First-principles data

bond scission of adsorbed SiHF$_{3}$ that gives SiHF$_{2}$* and F* on tungsten (110) by r2SCAN+rVV10//rev-vdW-DF2 (remark: not checked against measurements) => Δ$_{r}$E for separately adsorbed species -1.49 eV
α-cristobalite SiO$_{2}$(101) surface with a single-silanol density of 4.9 nm⁻², reaction O-Ta(NMe2)4* + H → O-Ta(NMe2)3* + HNMe2 (ligand's removal by a hydrogen atom; following O-H* + Ta(NMe2)5 → O-Ta(NMe2)4* + HNMe2; the grafted Ta is bonded to one O of the surface), surface cell area 1.63 nm² by r2SCAN+rVV10 (remark: not checked against measurements; other bonds change too) => E(separated products) − E(separated reactants) -0.91 eV, E$_{rxn}$ with the gaseous product still adsorbed, relative to the separated reactants -1.78 eV, E$_{des}$ (product) 0.87 eV
decomposition of adsorbed SiFI2 to adsorbed SiI2 and adsorbed F on the silicon-terminated (10-11) face of hexagonal MoSi2 by rev-vdW-DF2 (remark: not checked against measurements; an adsorbate has partly split; the surface itself rearranges) => Δ$_{r}$E for separately adsorbed species -0.26 eV
COOH* dissociation into CO* and OH* on Ru(10$\bar{1}$5) by r2SCAN+rVV10//rev-vdW-DF2 (remark: not checked against measurements) => Δ$_{r}$E for separately adsorbed species -1.35 eV
clean Mo(110), reaction HexSH → C6H13* + S* + H* (in which further bonds part too; HexSH = hexanethiol), 1.12 nm² surface unit cell by optB88-vdW//r2SCAN+rVV10 (remark: not checked against measurements; other bonds change too) => reaction energy from the separated reactants to the adsorbed products -4.78 eV
the reaction cyclo[CH2CHCHCHCHCH]* → C6H6* + H* on Co(0001) by r2SCAN+rVV10//rev-vdW-DF2 (remark: not checked against measurements) => Δ$_{r}$E for separately adsorbed species -0.58 eV
amorphous Si3N4 with 4.3 NH2 and 4.3 NH per nm², reaction Mo(CO)6 → Mo(CO)5* + CO at a full inhibitor layer of acetylacetone (enol) (bound by Hacac + NH2* → C5H7O2* + NH3; 3.4 per nm²), less one molecule per cell,, 1.16 nm² cell by rev-vdW-DF2//r2SCAN+rVV10 (remark: not checked against measurements; its edge-sharing tetrahedra may be unusually reactive; one patch of a glass that a learned potential made; the slab has a lower form) => reaction energy from the separated reactants to the adsorbed products 1.12 eV, E(separated products) − E(separated reactants) 1.23 eV
reaction Rh(hfac)* + O* → Rh(CF3C(O)CC(CF3)O)* + OH* on Rh(211), hfac: hexafluoroacetylacetonate by RPBE//rev-vdW-DF2 (remark: this method puts whole depositions too far uphill) => Δ$_{r}$E for separately adsorbed species -0.15 eV
CHOH* dissociation to COH* + H* on Ni-terminated δ-Ni$_{2}$Si(100) (cell axes ordered b < a < c) by optB88-vdW//rev-vdW-DF2 (remark: not checked against measurements) => Δ$_{r}$E for separately adsorbed species 0.46 eV
the reaction CH3CHC* → CH2CHC* + H* on Ni/Si-terminated NiSi(010) (axes b < a < c) by RPBE//rev-vdW-DF2 (remark: not checked against measurements) => Δ$_{r}$E for separately adsorbed species -0.02 eV
reaction Ir(acac)3* + O* → Ir(acac)2* + CH3C(O)2CHC(CH3)O* on Ir(211), acac: acetylacetonate by optB88-vdW//rev-vdW-DF2 (remark: this method puts whole depositions too far uphill) => Δ$_{r}$E for separately adsorbed species -1.84 eV
amorphous HfO$_{2}$ surface bearing 6.7 OH groups per nm², reaction HfI4 → HfI3* + I*, 1.19 nm² surface unit cell by ωB97M-V//r2SCAN+rVV10 (remark: not checked against measurements; one patch of a glass that a learned potential made) => reaction energy from the separated reactants to the adsorbed products -2.79 eV
surface reaction Al(C$_{2}$H$_{5}$)$_{2}$F_ads → Al(C$_{2}$H$_{5}$)F_ads + C$_{2}$H$_{5}$_ads at the Al/Ir-terminated (110) surface of IrAl by r2SCAN+rVV10//rev-vdW-DF2 (remark: this method puts whole depositions too far uphill) => Δ$_{r}$E for separately adsorbed species -0.22 eV
the reaction TaHI4* → TaI4* + H* on Al-terminated Al3Ta(110) by r2SCAN+rVV10//rev-vdW-DF2 (remark: this method puts whole depositions too far uphill) => Δ$_{r}$E for separately adsorbed species 0.21 eV
ring ligand loss from adsorbed Ru(cyclo[CH$_{2}$CHCHCHCHCH]) to give Ru* and cyclo[CH$_{2}$CHCHCHCHCH]* on the Al termination of RuAl(100) by optB88-vdW//rev-vdW-DF2 (remark: this method puts whole depositions too far uphill) => Δ$_{r}$E for separately adsorbed species 0.59 eV
the reaction Cu(P(CH3)3)(Cp)* + O* → Cu(cyclo[CCHCHCHCH])(P(CH3)3)* + OH* on Cu(111) by optB88-vdW//rev-vdW-DF2 (remark: this method puts whole depositions too far uphill) => Δ$_{r}$E for separately adsorbed species -0.89 eV
MoOBr* → MoO* + Br* on the Mo/N-terminated β-Mo$_{2}$N(001) surface by r2SCAN+rVV10//rev-vdW-DF2 (remark: this method puts whole depositions too far uphill) => Δ$_{r}$E for separately adsorbed species 0.80 eV
bare germanium (001) wafer surface, 2×1 reconstructed, reaction GeH2(g) → GeH2* (addition to dangling bonds; the Ge atom bridges the two sites) at neighbouring atoms of two dimers in one row (bare Ge and bare Ge), surface cell area 2.56 nm² by RPBE//r2SCAN+rVV10 (remark: not checked against measurements) => reaction energy with the separated reactants as the zero of energy, to the product -1.75 eV
amorphous Al$_{2}$O$_{3}$ surface bearing 7.2 OH groups per nm², reaction [C6H5O]* + MoO2Cl2 → Cl* + [C6H5O]MoO2Cl at a full inhibitor layer of phenol (bound by phenol + OH* → C6H5O* + H2O; 3.6 per nm²), less one molecule per cell,, 1.11 nm² surface unit cell by HSE06-D3(BJ)//r2SCAN+rVV10 (remark: not checked against measurements; one patch of a glass that a learned potential made; the slab has a lower form) => reaction energy from the separated reactants to the adsorbed products -0.82 eV, E(separated products) − E(separated reactants) 0.57 eV
reaction SiCl2CH3* → SiClCH3* + Cl* on Si-terminated ZrSi2(021) (axes c < a < b) by r2SCAN+rVV10//rev-vdW-DF2 (remark: not checked against measurements) => Δ$_{r}$E for separately adsorbed species -0.61 eV
step in which adsorbed NbCl$_{5}$ and adsorbed SiCl$_{3}$ react to give adsorbed NbCl$_{4}$ and adsorbed SiCl$_{4}$ on Si-terminated NbSi$_{2}$(10$\bar{1}$2) by RPBE//rev-vdW-DF2 (remark: this method puts whole depositions too far uphill) => Δ$_{r}$E for separately adsorbed species -0.09 eV
bare TiN(100) surface, reaction MoO2Cl2 → MoO2Cl2* (between the inhibitors) at a full inhibitor layer of 1-hexyne (bound by BuCCH → C6H9* + ½ H2; 5.6 per nm²), less one molecule per cell,, 1.78 nm² surface unit cell by rev-vdW-DF2//r2SCAN+rVV10 (remark: not checked against measurements) => reaction energy from the separated reactants to the adsorbed products -3.97 eV
OH- and H-passivated Si(100)-(2×1) with one of each on every dimer and the OH groups lined up on a single side of the row, reaction Si-H* + aniline → Si-NHPh* + H2, 1.18 nm² surface unit cell by optB88-vdW//r2SCAN+rVV10 (remark: not checked against measurements) => reaction energy from the separated reactants to the adsorbed products -0.56 eV, E(separated products) − E(separated reactants) -0.46 eV, energy of the separated products relative to the separated reactants, with surface annealing -0.65 eV, byproduct desorption energy, E$_{des}$ 0.10 eV
cleavage of chain-like *C6 into 2 *CCC on the Si-terminated (111) facet of NiSi$_{2}$, chain-C6: a chain of bare carbon atoms by optB88-vdW//rev-vdW-DF2 (remark: not checked against measurements; the surface itself rearranges) => Δ$_{r}$E for separately adsorbed species 1.54 eV